Sb$_2$STe$_2$ in R$\bar{3}$m, ultrathin sheet, 2L by rVV10 => ionization energy 5.06 eV
Zr$_2$AuAg(110) slab in P4/mmm, 8.6 Å slab by r2SCAN => surface energy γ 1.45 J/m²
LiAlH4 in I41/a, (001) surface, 5.2 Å film by rev-vdW-DF2 (remark: doubtful: it includes the strain energy of another functional's geometry) => surface energy γ 0.25 J/m²
Sc$_3$Ru$_2$NiSn$_3$, (10$\bar{1}$0) surface slab, film thickness ~13 Å, plane indexed on the ordered lattice, Lu replacing the outermost Sc atoms by r2SCAN => density of states N(E) averaged over approximately E$_F$ ± 0.2 eV 0.775 states/eV per atom
pyrite-type lead dioxide in Pa$\bar{3}$, point defect P$_{O}$, site fraction 1/16 by HSE06 => theoretical electronic gap between occupied and empty levels 0.000 eV
In4Ga2Te3Se3 in Cm, As substituting for Te (next to 2 Ga and 1 In), 1 in 9 by rVV10 => substitutional energy 0.80 eV
Y$_6$BSe$_3$S$_2$(010) slab in C2/m, 5.9 Å slab by PBEsol => density of states N(E) averaged over approximately E$_F$ ± 0.2 eV 0.500 states/eV per atom
Sc$_4$AgCu$_2$Zn in R$\bar{3}$m, point defect Cd$_{Cu}$, site fraction 1/8 by HSE06 => substitutional energy -0.07 eV